Calculated properties

We ran ωB97M-V/SMD//B3LYP-D4 with no outer waters on aqueous [RuO4] (tetrahedral, singlet) and found that its HOMO energy is -12.193 eV, its LUMO energy (may be a diffuse state) is -2.684 eV, its continuum solvation energy is -30.2 kJ/mol and its dipole moment is 0.00 D.